According to HSE06 hybrid DFT, an In vacancy with added 2 H near the interface of amorphous HfO2 on amorphous In2O3 (3.0 Å into the amorphous In2O3 from interface 1) (remark: one site in one model; includes a wider rearrangement of the stack; not checked against measurements) has a binding energy (positive if bound) relative to 2 separate atoms of interstitial H 4.9 Å into the amorphous In2O3 (Fermi level at the VBM of amorphous In2O3) of -0.84 eV, a binding energy (positive if bound) relative to 2 separate atoms of interstitial H 4.9 Å into the amorphous In2O3 (Fermi level at mid-gap of amorphous In2O3) of -0.57 eV and a binding energy (positive if bound) relative to 2 separate atoms of interstitial H 4.9 Å into the amorphous In2O3 (Fermi level at the CBM of amorphous In2O3) of 0.58 eV.